Simulation summary

| formula | system | functional | remark | result |
|---|---|---|---|---|
| rearranged configuration of the OH-covered amorphous InGaZnO4 surface after exchange of 1.7 OH groups per nm² for Cl | simulation cell with a 1.16 nm² cross-section parallel to the surface | r²SCAN+rVV10 | one patch of a glass that a learned potential made | Q_Bader (mean, before modification) of surface Ga that ends up bonded to 1 added Cl 1.96 e; post-modification mean Bader charge of surface Ga bound to 1 added Cl 1.88 e; dbb(Ga–O), mean over intact back bonds, before modification, surface Ga bonded to 1 added Cl 1.857 angstrom; mean Ga–O back-bond length after modification, intact back bonds of surface Ga bonded to 1 added Cl 1.852 angstrom |
| rearranged F-bearing amorphous HfO2 surface at an adsorbed HF coverage of 5.0 nm⁻² | simulation cell with a 1.20 nm² cross-section parallel to the surface | r²SCAN+rVV10 | a rebuilt layer, which a real surface needn't reach; one patch of a glass that a learned potential made | Q_Bader (mean, before modification) of surface O that ends up bonded to 1 added H -1.35 e; post-modification mean Bader charge of surface O bound to 1 added H -1.33 e; dbb(O–Hf), mean over intact back bonds, before modification, surface O bonded to 1 added H 2.153 angstrom; mean O–Hf back-bond length after modification, intact back bonds of surface O bonded to 1 added H 2.242 angstrom |